DFT results

According to HSE06, RhCe₂ (R3̄m, No. 166) has a density of states within about 0.2 eV of the Fermi level of 1.374 states/eV per atom and a mean Fermi velocity of 2.429 10⁵ m/s.
According to PBEsol, InZnY₂ (Fm3̄m, No. 225) has a density of states within about 0.2 eV of the Fermi level of 0.735 states/eV per atom and a mean Fermi velocity of 3.113 10⁵ m/s.
According to PBEsol, RuMo₃ (P2/m, No. 10) has a density of states within about 0.2 eV of the Fermi level of 0.975 states/eV per atom and a mean Fermi velocity of 4.306 10⁵ m/s.
At the LDA level, beta-W shows a density of states within about 0.2 eV of the Fermi level of 0.308 states/eV per atom.
According to MGGAC, PtLaGe₃ (I4mm, No. 107) has a density of states within about 0.2 eV of the Fermi level of 0.249 states/eV per atom.
At the r2SCAN+rVV10 level, NiPSe (Pmn2₁, No. 31) shows a density of states within about 0.2 eV of the Fermi level of 0.548 states/eV per atom.
At the TPSS level, Si₄C₃Ge (P4̄3m, No. 215) (under biaxial strain of +0.5% in the (001) plane) shows a density of states within about 0.2 eV of the Fermi level of 0.136 states/eV per atom.
At the TPSS level, W₃Ta₂Ti (Amm2, No. 38) shows a density of states within about 0.2 eV of the Fermi level of 0.940 states/eV per atom.
According to r2SCAN, AgPt₂Ir (Pmmm, No. 47) has a density of states within about 0.2 eV of the Fermi level of 1.120 states/eV per atom, a mean Fermi velocity of 2.883 10⁵ m/s, a shear modulus (Hill average) of 79.62 GPa, a Young's modulus (Hill average) of 214.4 GPa, a Poisson's ratio (Hill average) of 0.347 and a longitudinal speed of sound in a polycrystal of 4.276 km/s.
According to PBEsol, NbCuGe (I4/mmm, No. 139) has a density of states within about 0.2 eV of the Fermi level of 0.254 states/eV per atom, a shear modulus (Hill average) of 87.63 GPa, a Young's modulus (Hill average) of 226.6 GPa, an elastic constant C11 of 265.0 GPa, an elastic constant C12 of 137.2 GPa and an elastic constant C13 of 139.2 GPa.
According to rSCAN, Al₄Cu₂Rh (Cmmm, No. 65) has a density of states within about 0.2 eV of the Fermi level of 0.235 states/eV per atom.
According to r2SCAN, Cr3Si (Pm-3n) (-3.6% biaxial strain in the (001) plane, other dimensions held) has a density of states within about 0.2 eV of the Fermi level of 0.585 states/eV per atom, an energy relative to the unstrained cell of 67.22 meV/atom and a mean in-plane stress, positive in tension of -29.13 GPa.
At the HSE06 level, Lu₂SbTe (P4/mmm, No. 123) shows a density of states within about 0.2 eV of the Fermi level of 0.267 states/eV per atom and a mean Fermi velocity of 9.600 10⁵ m/s.
At the AM05 level, TlLa₂MgN (P4/mmm, No. 123) shows a density of states within about 0.2 eV of the Fermi level of 0.346 states/eV per atom.
According to LDA, CuZrHf₄ (P4/mmm, No. 123) has a density of states within about 0.2 eV of the Fermi level of 1.037 states/eV per atom.
According to HISS, W₅V₃ (Im3̄m, No. 229) has a density of states within about 0.2 eV of the Fermi level of 0.573 states/eV per atom.
According to LDA, AlMg (Cmcm, No. 63) has a density of states within about 0.2 eV of the Fermi level of 0.418 states/eV per atom.
At the rVV10 level, ordered TiS₀.₅Se₁.₅ (Pm, No. 6) (uniaxial strain ε = +3% along [100]) shows a density of states within about 0.2 eV of the Fermi level of 0.262 states/eV per atom, an energy relative to the unstrained cell of 1.993 meV/atom and a uniaxial stress, positive in tension of 0.965 GPa.
At the rVV10 level, Mo₂PtS₃Se₃ (P3m1, No. 156) shows a density of states within about 0.2 eV of the Fermi level of 0.309 states/eV per atom, a shear modulus (Hill average) of 27.78 GPa, a Young's modulus (Hill average) of 69.68 GPa, an elastic constant C11 of 134.1 GPa, an elastic constant C12 of 30.09 GPa and an elastic constant C13 of 26.31 GPa.
At the vdW-DF-C09 level, L12 Pt3Sn (Pm-3m) (-0.5% biaxial strain in the (111) plane) shows a density of states within about 0.2 eV of the Fermi level of 0.311 states/eV per atom, a mean Fermi velocity of 3.056 10⁵ m/s, an energy relative to the unstrained cell of 0.836 meV/atom and a mean in-plane stress, positive in tension of -1.674 GPa.
According to LDA, Os₂Mg₂P (P4/mbm, No. 127) has a density of states within about 0.2 eV of the Fermi level of 0.246 states/eV per atom.
At the r2SCAN+D3(BJ) level, AgCu5 (P4/mmm) (at 20 GPa) shows a density of states within about 0.2 eV of the Fermi level of 0.264 states/eV per atom.
According to HSE06, Mo₂TiB₄ (Immm, No. 71) has a density of states within about 0.2 eV of the Fermi level of 0.280 states/eV per atom.
According to WC, Al₃Pt₂Ir (Cmmm, No. 65) (in the IrCu₂Al₃ lattice) has a density of states within about 0.2 eV of the Fermi level of 0.447 states/eV per atom.